Ga5N4 [R-3m] / r2SCAN+D3(BJ) / density: 7.288 g/cm³ / mean distance to the nearest neighbour: 2.112 Å / lattice constant a: 2.988 Å / lattice constant c: 35.77 Å / mean distance from the Ga site to its first shell of neighbours: 2.113 Å
Lu2WO6 [I-42m] / HSE / density: 8.503 g/cm³ / mean distance to the nearest neighbour: 1.977 Å / lattice constant a: 4.026 Å / lattice constant c: 15.18 Å / mean distance from the W site to its 4 nearest neighbours: 1.769 Å
Nb4Rh4Bi3Sb [P-43m] / r²SCAN / density: 10.25 g/cm³ / mean distance to the nearest neighbour: 2.685 Å / lattice constant a: 6.284 Å / mean distance from Sb to its 4 nearest neighbours: 2.609 Å / mean distance from Bi to its 4 nearest neighbours: 2.760 Å
Y3GeTeSe [C2] / r²SCAN / density: 5.713 g/cm³ / mean distance to the nearest neighbour: 2.898 Å / mean distance from Te to its 6 nearest neighbours: 3.069 Å / mean distance from Se to its 6 nearest neighbours: 2.987 Å